Q: What does rev-vdW-DF2 give for an adatom of H on free-standing monolayer MoS2 (2H) under 2% biaxial tension (remark: such values missed their lab check)?
A: The (0/+1) CTL above the VBM is 0.87 eV, the (0/+1) CTL below the CBM is 0.44 eV, the ε(+1/0) − E$_{vac}$ is -5.19 eV, the (-1/0) CTL above the VBM is 1.49 eV, the (-1/0) CTL below the CBM is -0.18 eV and the ε(0/-1) − E$_{vac}$ is -4.57 eV.